Crystal  Case  Functional  Remark  Result
bare tungsten(110)  reaction Mo(NMe2)4 → Mo(NMe2)3* + NMe2* (Mo(NMe2)4 = tetrakis(dimethylamido)molybdenum) at a full inhibitor layer of aniline (bound by aniline → C6H6N* + ½ H2; 2.0 per nm²), less one molecule per cell,, 1.48 nm² surface unit cell, gas-phase pressure of 10 Pa  transition-state theory on rev-vdW-DF2//r2SCAN+rVV10  not checked against measurements; with estimated vibrations  Arrhenius activation energy E_a with the adsorbed state as initial state, T = 250 °C 0.11 eV; log10 of the rate constant from the adsorbed state in s⁻¹ at 250 °C 12.0; log10 k_r (reverse reaction, k_r in s⁻¹) at 250 °C 5.4; log10 of the fraction of impinging molecules that react at 250 °C 0.0
bare ruthenium(0001)  reaction AlMe3 → AlMe2* + Me* (AlMe3 = trimethylaluminium) at a full inhibitor layer of butanethiol (bound by BuSH → C4H9S* + ½ H2; 5.7 per nm²), 1.57 nm² surface unit cell, gas-phase pressure of 10 Pa  transition-state theory on r2SCAN+rVV10  not checked against measurements; from a constrained structure, not a true saddle; the inhibitors move aside, over an unknown barrier; the top may be a constrained point on the way into the layer; with estimated vibrations  Arrhenius activation energy E_a with the adsorbed state as initial state, T = 250 °C 1.69 eV; log10 of the pre-exponential factor for the reaction from the adsorbed state in s⁻¹ at 250 °C 10.9; log10 of the rate constant from the adsorbed state in s⁻¹ at 250 °C -5.4; log10 k_r (reverse reaction, k_r in s⁻¹) at 250 °C 1.0; log10 of the site-normalised forward rate (s⁻¹) at 250 °C, reverse step neglected -13.6
OH-terminated amorphous SiO2 (4.1 OH nm⁻²)  reaction C11H19O2* + H2 → Hthd + H* at a full inhibitor layer of 2,2,6,6-tetramethyl-3,5-heptanedione (enol) (bound by Hthd + OH* → C11H19O2* + H2O; 1.4 per nm²), 1.45 nm² surface unit cell, gas-phase pressure of 10 Pa  transition-state theory on optB88-vdW//r2SCAN+rVV10  r2SCAN+rVV10 missed its lab check on layers' densities and losses; one patch of a glass that a learned potential made; the reference surface relaxed to a lower form; the slab has a lower form  Arrhenius activation energy E_a with the adsorbed state as initial state, T = 250 °C 1.97 eV; log10 of the rate constant from the adsorbed state in s⁻¹ at 250 °C -8.0; log10 k_r (reverse reaction, k_r in s⁻¹) at 250 °C 0.4; Arrhenius activation energy for desorption of the gaseous product at 250 °C 1.09 eV; log10 of the first-order rate constant for desorption of the gaseous product in s⁻¹ at 250 °C 7.4; log10 of the fraction of impinging molecules that react at 250 °C -21.5
OH-terminated amorphous Ta2O5 (4.7 OH nm⁻²)  reaction Ru(tmm)(CO)3 → Ru(tmm)(CO)2* + CO (Ru(tmm)(CO)3 = tricarbonyl(trimethylenemethane)ruthenium) at a full inhibitor layer of acetic acid (bound by AcOH + OH* → C2H3O2* + H2O; 3.9 per nm²), 1.27 nm² surface unit cell, gas-phase pressure of 10 Pa  transition-state theory on HSE06-D3(BJ)//r2SCAN+rVV10  not checked against measurements; an unconfirmed saddle; one patch of a glass that a learned potential made; the reference layer relaxed to a lower form; the slab has a lower form; with estimated vibrations  Arrhenius activation energy E_a with the adsorbed state as initial state, T = 250 °C 1.75 eV; log10 of the rate constant from the adsorbed state in s⁻¹ at 250 °C -3.7; log10 k_r (reverse reaction, k_r in s⁻¹) at 250 °C 8.1; log10 of the fraction of impinging molecules that react at 250 °C -13.7
wurtzite CoO(0001) with 5.7 bridging OH per nm² (a model of cobalt's native oxide)  reaction [C4H9S]* + HfCl4 → Cl* + [C4H9S]HfCl3 at a full inhibitor layer of butanethiol (bound by BuSH + OH* → C4H9S* + H2O; 5.7 per nm²), 1.40 nm² cell, gas at 10 Pa  transition-state theory on r2SCAN+rVV10  not checked against measurements; from a constrained structure, not a true saddle; with estimated vibrations  Arrhenius activation energy E_a with the adsorbed state as initial state, T = 250 °C 2.84 eV; log10 of the pre-exponential factor for the reaction from the adsorbed state in s⁻¹ at 250 °C 11.7; log10 of the rate constant from the adsorbed state in s⁻¹ at 250 °C -15.7; log10 of the fraction of impinging molecules that react at 250 °C -30.1
bare molybdenum(110)  reaction Mo(CO)6 → Mo(CO)5* + CO* at a full inhibitor layer of hexafluoroacetylacetone (enol) (bound by Hhfac → C5HO2F6* + ½ H2; 2.6 per nm²), less one molecule per cell,, 1.54 nm² surface unit cell, gas-phase pressure of 10 Pa  transition-state theory on optB88-vdW//r2SCAN+rVV10  not checked against measurements; from a constrained structure, not a true saddle; the top may be a constrained point on the way into the layer; with estimated vibrations  Arrhenius activation energy E_a with the adsorbed state as initial state, T = 250 °C 0.56 eV; log10 of the rate constant from the adsorbed state in s⁻¹ at 250 °C 8.1; log10 k_r (reverse reaction, k_r in s⁻¹) at 250 °C -8.6; log10 of the fraction of impinging molecules that react at 250 °C -0.9
a-Si3N4 surface bearing 4.3 NH2 groups and 4.3 NH groups per nm²  reaction N-H* + MoCl5 → N-MoCl4* + HCl at a full inhibitor layer of butanoic acid (bound by nPrCOOH + NH2* → C4H7O2* + NH3; 4.3 per nm²), 1.16 nm² surface unit cell, gas-phase pressure of 10 Pa  transition-state theory on rev-vdW-DF2//r2SCAN+rVV10  not checked against measurements; from a constrained structure, not a true saddle; its edge-sharing tetrahedra may be unusually reactive; its electronic state is in doubt; one patch of a glass that a learned potential made; the slab has a lower form; with estimated vibrations  Arrhenius activation energy E_a with the adsorbed state as initial state, T = 400 °C 1.87 eV; log10 of the rate constant from the adsorbed state in s⁻¹ at 400 °C -3.3
amorphous HfO2 with 6.7 OH per nm²  reaction [C4H4N]* + HfCl4 → Cl* + [C4H4N]HfCl3 at a full inhibitor layer of pyrrole (bound by pyrrole + OH* → C4H4N* + H2O; 3.3 per nm²), less one molecule per cell,, 1.19 nm² cell, gas at 10 Pa  transition-state theory on r2SCAN+rVV10  not checked against measurements; from a constrained structure, not a true saddle; one patch of a glass that a learned potential made; the products lie above the transition state; with estimated vibrations  Arrhenius activation energy E_a with the adsorbed state as initial state, T = 250 °C 1.36 eV; log10 of the pre-exponential factor for the reaction from the adsorbed state in s⁻¹ at 250 °C 13.1; log10 of the rate constant from the adsorbed state in s⁻¹ at 250 °C 0.0; log10 of the fraction of impinging molecules that react at 250 °C 0.0
bare copper(111)  reaction Hf(NMe2)4 → C8H23HfN4* + H* (by C-H scission; Hf(NMe2)4 = tetrakis(dimethylamido)hafnium) at a full inhibitor layer of CF3COOH (bound by CF3COOH → C2O2F3* + ½ H2; 6.1 per nm²), 1.48 nm² surface unit cell, gas-phase pressure of 10 Pa  transition-state theory on r2SCAN+rVV10  not checked against measurements; a higher saddle may lie on the way; a surface atom is drawn up, over an unknown barrier; an unconfirmed saddle; the adsorbed precursor is ionized, so this holds only at about one per cell; the inhibitors move aside, over an unknown barrier; with estimated vibrations  Arrhenius activation energy E_a with the adsorbed state as initial state, T = 250 °C 3.24 eV; log10 of the pre-exponential factor for the reaction from the adsorbed state in s⁻¹ at 250 °C 9.9; log10 of the rate constant from the adsorbed state in s⁻¹ at 250 °C -21.3
bare platinum(111)  reaction MoO2Cl2 → MoO2Cl* + Cl* at a full inhibitor layer of acetylacetone (enol) (bound by Hacac → C5H7O2* + ½ H2; 2.4 per nm²), less one molecule per cell,, 1.67 nm² surface unit cell, gas-phase pressure of 10 Pa  transition-state theory on rev-vdW-DF2//r2SCAN+rVV10  not checked against measurements; with estimated vibrations  Arrhenius activation energy E_a with the adsorbed state as initial state, T = 400 °C 0.15 eV; log10 of the rate constant from the adsorbed state in s⁻¹ at 400 °C 12.1; log10 k_r (reverse reaction, k_r in s⁻¹) at 400 °C 12.1; log10 of the site-normalised forward rate (s⁻¹) at 400 °C, reverse step neglected 4.2
OH-terminated amorphous Al2O3 (7.2 OH nm⁻²)  reaction O-H* + MoO2Cl2 → O-MoO2Cl* + HCl at a full inhibitor layer of acetylacetone (enol) (bound by Hacac + OH* → C5H7O2* + H2O; 3.6 per nm²), 1.11 nm² surface unit cell, gas-phase pressure of 10 Pa  transition-state theory on r2SCAN+rVV10  not checked against measurements; one patch of a glass that a learned potential made; the slab has a lower form; with estimated vibrations  Arrhenius activation energy E_a with the adsorbed state as initial state, T = 400 °C 1.06 eV; log10 of the pre-exponential factor for the reaction from the adsorbed state in s⁻¹ at 400 °C 12.1; log10 of the rate constant from the adsorbed state in s⁻¹ at 400 °C 4.2; log10 k_r (reverse reaction, k_r in s⁻¹) at 400 °C 10.7; Arrhenius activation energy for desorption of the gaseous product at 400 °C 0.37 eV; log₁₀ of the Arrhenius prefactor for desorption of the gaseous reaction product, in s⁻¹, at 400 °C 15.3
TiN (100), bare  reaction Mo(cht)(CO)3 → Mo(cht)(CO)2* + CO* (Mo(cht)(CO)3 = tricarbonyl(cycloheptatriene)molybdenum) at a full inhibitor layer of acetic acid (bound by AcOH → C2H3O2* + ½ H2; 5.6 per nm²), less one molecule per cell,, 1.78 nm² surface unit cell, gas-phase pressure of 10 Pa  transition-state theory on optB88-vdW//r2SCAN+rVV10  not checked against measurements; a higher saddle may lie on the way; from a constrained structure, not a true saddle; its electronic state is in doubt; with estimated vibrations  Arrhenius activation energy E_a with the adsorbed state as initial state, T = 250 °C 1.04 eV; log10 of the rate constant from the adsorbed state in s⁻¹ at 250 °C 3.0; log10 k_r (reverse reaction, k_r in s⁻¹) at 250 °C 11.6; log10 of the site-normalised forward rate (s⁻¹) at 250 °C, reverse step neglected -0.7